DFT results

* GeGa<sub>2</sub>Se<sub>4</sub>, ultrathin sheet: TASK (remark: doubtful) work function 5.06 eV
* MoTe2, sheet, +1.6% biaxial strain in its plane: DFT (PBEsol) work function 4.59 eV